First-principles data

Within GGA-PBEsol, GaNi3Co4 (I4/mmm) is found to have a volume of 10.7 Å³ per atom.
Na2GeSSe2 (Cmc21) (on the lattice of Ag2GeSSe2) was studied in GGA-PBEsol, where its median energy of the optical transitions equals 5.545 eV.